Computed values

Within PBE0-D3(BJ), the gas-phase reaction TiBr(OMe)3 → Ti(OMe)3 + Br is found to have a bond dissociation enthalpy at 298 K of 350.7 kJ/mol and a reaction entropy at 298 K and 1 bar of 173 J/(mol K).
Within LAK on r2SCAN geometries, an In atom (bonded to 6 O; 3.79 Å from the defect) at an O vacancy holding one H (charge +1; as H on metal; the missing O was bonded to 1 In and 2 Ga; nearest metals Ga at 1.8 Å, In at 2.2 Å, Ga at 2.9 Å, Ga at 3.4 Å and Ga at 3.6 Å) in a-InGaZnO (In:Ga:Zn = 2:3:1) (remark: such values missed their lab check, which had only other elements; a learned potential made the glass; includes a lasting rearrangement of the glass) is found to have a quadrupole coupling C_Q of ¹¹⁵In of -220 MHz.
the Sc–Lu pair (neutral atoms, isolated) (energies in the center-of-mass system, classical scattering by the repulsive branch of the lowest state identified) was studied in scalar-relativistic PBE0 (remark: not checked against measurements), where its momentum-transfer cross section (at 100 eV) equals 4.13 Å², its momentum-transfer cross section (at 300 eV) equals 2.58 Å², its momentum-transfer cross section (at 1000 eV) equals 1.43 Å² and its momentum-transfer cross section (at 3000 eV) equals 0.754 Å².
The reaction SiH3Cl(g) → SiH3* + Cl* (dissociative adsorption) at two neighbouring top atoms (bare Si and bare Si) on otherwise hydrogen-terminated Si(111) surface (A = 1.15 nm² per surface cell) was studied in r2SCAN+rVV10, where its length of the new Si-Si bond in the product equals 2.35 Å and its length of the new Cl-Si bond in the product equals 2.09 Å.
Within r2SCAN ΔSCF, an O atom (of a hydroxyl; neighbours Zn at 2.02 Å (which has 5 O), Zn at 2.14 Å (4 O), In at 2.40 Å (6 O); H at 0.989 Å; 0.99 Å from the defect) at interstitial H (charge -1; as a hydroxyl; nearest metals Zn at 2.4 Å, Zn at 2.4 Å, Zn at 2.5 Å, In at 2.7 Å and Ga at 2.8 Å) in InGaZnO₄ in the amorphous phase (remark: a learned potential made the glass; metals trap two of the electrons, and in HSE06 such forms are almost never as stable as charge +1; includes a lasting rearrangement of the glass; without the cell's charged background, about 0.2 eV higher per unit of positive charge) is found to have a core-level O 1s binding-energy shift (relative to its element's mean in the defect-free film) of 0.80 eV.
The reaction O-H* + Si(nPr)Cl3 → O-Si(nPr)Cl2* + HCl (Si(nPr)Cl3 = trichloro(propyl)silane) on methylated amorphous SiO₂ with 2.8 Si-CH₃/nm² and 1.4 OH/nm² (model of SiOCH) (A = 1.45 nm² per cell) was studied in r2SCAN+rVV10 (remark: one patch of a glass that a learned potential made; the slab may have a lower form), where its Bader charge of the reacting O atom at the transition state equals -1.52 e, its Bader charge of the reacting H atom at the transition state equals 0.64 e, its Bader charge of the reacting Si atom at the transition state equals 2.96 e and its Bader charge of the reacting Cl atom at the transition state equals -0.76 e.
an O vacancy with added N near the interface of amorphous Al2O3 on amorphous SiO2 (0.6 Å into the amorphous Al2O3 from interface 1) was studied in r²SCAN (remark: one site in one model; the glass itself may hold the carrier; an unsure charge correction; the same calculation in HSE06 missed its lab check), where its transition level above valence band of amorphous Al2O3 (+2/+1) equals 0.46 eV and its transition level above valence band of amorphous Al2O3 (+1/0) equals 0.67 eV.
Within PBEsol (partly with r2SCAN force constants) + T-matrix and Boltzmann transport, a selenium substitutional on arsenic in cubic BAs (F4̄3m, #216) (defects of charge +1, ignoring scattering from mobile carriers) (remark: the same calculation in r2SCAN missed its lab check on dopants that give free carriers) is found to have a lattice thermal conductivity at 300 K (1e17 defects/cm³) of 1250 W/(m K), a lattice thermal conductivity at 300 K (1e18 defects/cm³) of 1250 W/(m K), a lattice thermal conductivity at 300 K (1e19 defects/cm³) of 1160 W/(m K), a lattice thermal conductivity at 300 K (1e20 defects/cm³) of 758 W/(m K) and a lattice thermal conductivity at 300 K (1e21 defects/cm³) of 270 W/(m K).
A hydroxyl's O at interstitial H (charge +1) in a-InGaZnO (In:Ga:Zn = 1:3:6) was studied in HSE06 ΔSCF on r2SCAN geometries (remark: a learned potential made the glass; without the cell's charged background, about 0.2 eV higher per unit of positive charge; some sites aren't minima in HSE06; some sites include a lasting rearrangement of the glass), where its core-level O 1s binding-energy shift (relative to its element's mean in the defect-free film, mean over 15 sites) equals 1.38 eV, its core-level O 1s binding-energy shift (relative to its element's mean in the defect-free film, lowest of 15 sites) equals 0.47 eV, its core-level O 1s binding-energy shift (relative to its element's mean in the defect-free film, highest of 15 sites) equals 2.11 eV, its core-level O 1s binding-energy shift (relative to its element's mean in the defect-free film, mean over the 3 sites where it's bonded to 1 Ga and 1 Zn) equals 1.64 eV, its core-level O 1s binding-energy shift (relative to its element's mean in the defect-free film, mean over the 3 sites where it's bonded to 1 In and 2 Zn) equals 1.03 eV and its core-level O 1s binding-energy shift (relative to its element's mean in the defect-free film, mean over the 3 sites where it's bonded to 3 Zn) equals 1.55 eV.
Within rev-vdW-DF2, surface-bound SiCl₂F₂ on silicon-terminated NiSi₂(111) (remark: this method missed its lab check on binding energies) is found to have a harmonic free energy of adsorption at 10 Pa (200 °C) of 0.88 eV, a harmonic free energy of adsorption at 10 Pa (300 °C) of 1.12 eV and a harmonic free energy of adsorption at 10 Pa (400 °C) of 1.35 eV.
Within r2SCAN on r2SCAN+rVV10 geometries, a surface Ti atom (bonded to H and 7 Si, and to C and Ga of the adsorbate; level with the adsorbate-free surface's top heavy atom) beside reacted GaMe3 (split into C2H6Ga (on Si and Ti) and CH3 (on Si and Ti)) on bare C54-TiSi2(001) (coverage 0.64 per nm²) (remark: the thin slab distorts; the surface is metastable, as it has a lower form; other products may be lower) is found to have a Bader charge of Ti (ground state) of 1.24 e and a Bader charge of Ti (with the core hole, counting its charge) of 0.84 e.
the aqueous cleavage of the Sb-O bond of Sb(OH)2-OSb(OH)2 (a cluster model of the native oxide of a III-V compound of Sb) by HF (3 further explicit waters, etchant at 1 mol/L, associative path) was studied in B3LYP-D4/C-PCM (remark: this method missed its lab check), where its Gibbs energy rise at 25 °C (between the two points that set ωB97M-V's barrier) equals 41.8 kJ/mol.
Within HSE, germanium dangling bond with two Ge neighbors and one O neighbor, near the interface between Ge(001) and GeO₂ (in the germanium, 0.8 Å away from interface 1) (remark: one site in one model; shallow levels aren't counted) is found to have a stable charge with the Fermi level at the VBM of Ge of 0.00 e and a stable charge with the Fermi level at the CBM of Ge of -1 e.
Within PBEsol (partly with r2SCAN force constants) + T-matrix and Boltzmann transport, W on Al's site in alpha-Al2O3 (R-3c) (charge +3, no free-carrier scattering, 1e20 defects/cm³, averaged over directions) (remark: the same calculation in r2SCAN missed its lab check on dopants that give free carriers) is found to have a lattice thermal conductivity at 300 K (with only the defect's mass change) of 26.0 W/(m K).
An O atom (neighbours In at 2.05 Å (which has 6 O), In at 2.07 Å (5 O), In at 2.09 Å (6 O)) in amorphous In-Ga-Zn oxide (In:Ga:Zn = 3:1:1) (defect-free, quenched sample 2, 1 eV broadening, energy scale calibrated to ZnO's measured peak) was studied in LAK with a full core hole on r2SCAN geometries (remark: not checked against measurements; a learned potential made the glass), where its peak cross-section of the O K-edge absorption (1st of 4 peaks) equals 0.96 Mb, its peak cross-section of the O K-edge absorption (2nd of 4 peaks) equals 0.65 Mb, its peak cross-section of the O K-edge absorption (3rd of 4 peaks) equals 0.83 Mb and its peak cross-section of the O K-edge absorption (4th of 4 peaks) equals 0.43 Mb.
Within PBE0-D3(BJ), the gas-phase reaction Al(EtCp)I2 → AlI2 + EtCp (remark: not checked against measurements) is found to have a reaction enthalpy at 298 K of 313.6 kJ/mol and a reaction entropy at 298 K and 1 bar of 198 J/(mol K).
the gas-phase dissociative electron attachment e⁻ + MeSH → SMe + H⁻ (parent molecule: methanethiol) was studied in ωB97M-V//ωB97X-D3(BJ) (remark: not checked against measurements), where its thermochemical threshold energy at 0 K equals 2.90 eV.
Within B2GP-PLYP-D3(BJ)//ωB97X-D3(BJ), the gas-phase ion-pair dissociation e⁻ + FeBr(CO)₃ → Fe(CO)₃⁺ + Br⁻ + e⁻ (remark: not checked against measurements; a ground state's spin is unsure) is found to have a thermochemical threshold energy at 0 K of 7.17 eV.
The reaction [C4H9O3P]H* + Ru(EtCp)2 → [C4H9O3P]Ru(EtCp)* + EtCpH (Ru(EtCp)2 = bis(ethylcyclopentadienyl)ruthenium) at a full inhibitor layer of butylphosphonic acid (bound by BuPO3H2 + OH* → PC4H10O3* + H2O; 3.3 per nm²), less one molecule per cell, on OH-terminated amorphous HfO₂ (6.7 OH nm⁻²) (1.19 nm² surface unit cell, gas-phase pressure of 10 Pa) was studied in transition-state theory on r2SCAN+rVV10 (remark: not checked against measurements; from a constrained structure, not a true saddle; one patch of a glass that a learned potential made; with estimated vibrations), where its log10 of the prefactor of the reaction from the adsorbed state in s⁻¹ (250 °C) equals 12.2 and its log10 of the rate constant of the reaction from the adsorbed state in s⁻¹ (250 °C) equals -15.4.
Within r2SCAN+rVV10//rev-vdW-DF2, the reaction Ir(MeCp)(cod)* → Ir(cyclo[C(CH2)CHCHCHCH])(cod)* + H* on Ir(111) precovered with 0.6 (MeCp) per nm² (1.61 nm² cell, cod: 1,5-cyclooctadiene) (remark: the same calculation in rev-vdW-DF2 missed its lab check on clean surfaces' barriers; any barrier to entering the layer is left out) is found to have an energy of the transition state relative to the gas-phase reactant of -0.78 eV.
Within ωB97M-V//ωB97X-D3(BJ), gas-phase Ga-atom loss from the Ga(PH₃)⁺ cation to form PH₃⁺ (remark: not checked against measurements) is found to have a dissociation energy at 0 K of 4.69 eV.
surface decomposition of CH₃NHCH₂CH₂N(CH₃)CH₃* to CH₃N(CH₃)CH₂CH₂NCH₃* + H* on the Si termination of CoSi₂(111) was studied in rev-vdW-DF2 (remark: not checked against measurements), where its reaction energy (each species adsorbed separately) equals -0.19 eV.
Within transition-state theory on r2SCAN+rVV10 (no better than guessing on published processes), the initial uptake of bis(ethylcyclopentadienyl)ruthenium after the inhibitor acetic acid (100 Pa; a layer with a one-molecule gap in each cell wherever it stays, which leaves SiOCH with none) on uncovered Mo(110) compared with a SiOCH surrogate, methylated amorphous SiO₂ carrying 2.8 Si-bound CH₃ and 1.4 OH per nm² (precursor gas at 10 Pa) (remark: this method missed its lab check on sticking probabilities; first steps on ideal surfaces, not a film's selectivity; one patch of a glass that a learned potential made; the limits are for a further step that takes 1 s or no time; the slab may have a lower form; this approach missed its lab check on selectivity; uptake on SiOCH may be too high) is found to have a lower limit of log10 of the uptake rate on Mo(110) over that on SiOCH (150 °C) of 18.3 and a upper limit of log10 of the uptake rate on Mo(110) over that on SiOCH (150 °C) of 22.2.
A Zn atom (bonded to 4 O; 3.51 Å from the defect) at an O vacancy (charge +2; the missing O was bonded to 2 In, 1 Ga and 1 Zn; nearest metals In at 2.3 Å, In at 2.3 Å, Zn at 2.5 Å, Ga at 2.9 Å and In at 3.3 Å) in a-InGaZnO (In:Ga:Zn = 5:1:3) was studied in r²SCAN (remark: such values missed their lab check; a learned potential made the glass; the structure isn't a minimum in HSE06; includes a lasting rearrangement of the glass), where its quadrupole coupling C_Q of ⁶⁷Zn equals 36.4 MHz and its field-gradient asymmetry η equals 0.38.
a bilayer of α-In2Se3 (fourfold side up) on α-In2Se3 (fourfold side down) sliding from AbBcA BcAaB to AbBcA CaBbC stacking (anion positions in capital letters, lowest atomic plane first) was studied in r2SCAN+rVV10 (remark: not checked against measurements), where its lattice constant (fixed at the lone layer's) equals 4.028 Å, its magnitude of the electrostatic potential step across a lone α-In2Se3 layer on this lattice equals 1.364 V, its interlayer binding energy (in AbBcA BcAaB stacking) equals 16.29 meV/Å² and its peak interlayer shear stress (out of AbBcA BcAaB stacking) equals 354 MPa.
Ca-doped monoclinic HfO₂ (P21/c) with Ca on 3.12% of cation sites and charge-compensating vacancies on 1.56% of O sites (coherent with the (111) plane of the polar phase at +2% biaxial strain, in its own most stable orientation, one SQS supercell (Hf₃₁CaO₆₃)) was studied in GGA-PBEsol (remark: not checked against measurements), where its shortest edge of the pseudocubic cell equals 4.938 Å, its middle edge of the pseudocubic cell equals 5.105 Å and its longest edge of the pseudocubic cell equals 5.307 Å.
Within a collision-limit estimate on r2SCAN-D4//PBE0-D3(BJ), the gas-phase reaction BiH2(NMe2) → BiH2 + NMe2 (remark: not checked against measurements) is found to have a log10 of an upper bound on the high-pressure rate constant in s⁻¹ (200 °C) of 2.6, a log10 of an upper bound on the high-pressure rate constant in s⁻¹ (300 °C) of 5.3 and a log10 of an upper bound on the high-pressure rate constant in s⁻¹ (400 °C) of 7.1.
Within a mean-field microkinetic model on rev-vdW-DF2 (worse than guessing on published processes), thermal atomic layer deposition of Mo₃Si from MoF₆ followed by SiH₃N(CH₃)₂ on the Si-terminated Mo₃Si(110) surface (doses: 10 Pa for 2 s then 100 Pa for 10 s, with 5 s purges) (remark: this model missed its lab check; some by-products' volatility is assumed; saturation is unsure, as dense layers rebuild the surface; self-limited growth, off the film's composition, with solid C favoured) is found to have a net Mo growth per cycle (100 °C) of 0.24 atoms/nm², a net Si growth per cycle (100 °C) of 0.48 atoms/nm², a net Mo growth per cycle (200 °C) of 7.9 atoms/nm² and a net Si growth per cycle (200 °C) of 16 atoms/nm².
the gas-phase ion-pair dissociation e⁻ + IrClBr₂ → IrClBr⁺ + Br⁻ + e⁻ was studied in B2GP-PLYP-D3(BJ)//ωB97X-D3(BJ) (remark: not checked against measurements; a ground state's spin is unsure), where its thermochemical threshold energy at 0 K equals 8.59 eV.
Within r²SCAN, substitutional Cu on the W site in amorphous W₄N (avg. over sites) (remark: a learned potential made the glass) is found to have a Bader charge of Cu of -0.28 e, a Bader volume of Cu of 12.6 Å³, a magnetic moment of Cu of 0.0 μB and a distance from Cu to its nearest atom of 2.35 Å.
the surface step MoF₅* + SiCl₃* → MoF₄* + SiCl₃F* on the silicon-terminated (112) face of tetragonal MoSi₂ was studied in harmonic transition-state theory on r2SCAN+rVV10//rev-vdW-DF2 (remark: the same calculation in rev-vdW-DF2 missed its lab check on barriers; a lower path, on which other bonds change too, may exist; further bonds break past the saddle), where its log10 of the forward rate constant in s⁻¹ (200 °C, per site at unit coverages) equals -1.8, its log10 of the forward rate constant in s⁻¹ (300 °C, per site at unit coverages) equals 0.7, its log10 of the forward rate constant in s⁻¹ (400 °C, per site at unit coverages) equals 2.5 and its log10 of the backward rate constant in s⁻¹ (300 °C, per site at unit coverages) equals 2.8.
Within binary-encounter-Bethe (BEB) theory on Hartree-Fock orbitals with an ωB97M-V threshold, gaseous Si(NH2)(OMe) (name: amido(methoxo)silicon) (remark: not checked against measurements) is found to have an electron-impact ionization rate coefficient (Maxwellian electrons, kT = 2 eV) of 3.7e-16 m³/s, an electron-impact ionization rate coefficient (Maxwellian electrons, kT = 3 eV) of 2.5e-15 m³/s, an electron-impact ionization rate coefficient (Maxwellian electrons, kT = 5 eV) of 1.5e-14 m³/s and an electron-impact ionization rate coefficient (Maxwellian electrons, kT = 10 eV) of 7e-14 m³/s.